{"formula": "supported 5-atom Pt cluster on hydroxylated m-HfO2(-111) bearing 2.3 terminal and 2.3 bridging OH groups per square nanometre", "case": "most favorable stacked or standing-up configuration", "xc": "r2SCAN+rVV10", "shortest Pt-Pt distance within the cluster [Å]": 2.49, "shortest distance to a surface O atom [Å]": 2.03, "net Bader charge on the cluster [e]": -0.23, "net Hirshfeld spin moment on the cluster [μB]": 0.0, "adhesion energy against the free cluster frozen in this shape (positive if bound) [eV]": 7.15}